- alpha-quartz SiO2, Mg-on-Si substitution neighboring a vacant O site, total magnetic moment 0 μB for q = 0 and 1 μB for q = -1, metastable configuration at q = 0: DD-r2SCAN (remark: it has rearranged away from the named sites; one vibration describes it poorly; such values missed their lab check) Huang–Rhys factor in charge state 0, starting from the geometry of charge state -1 93, accepting-mode phonon energy ħΩ for charge state 0, along the 0/-1 configuration coordinate 25 meV, Huang–Rhys factor in charge state -1, starting from the geometry of charge state 0 85, accepting-mode phonon energy ħΩ for charge state -1, along the 0/-1 configuration coordinate 34 meV, spectral width of the emission at T = 0 K (e⁻ capture, initial q = 0) 0.65 eV, emission bandwidth at 0 K for hole capture by a center of charge -1 0.70 eV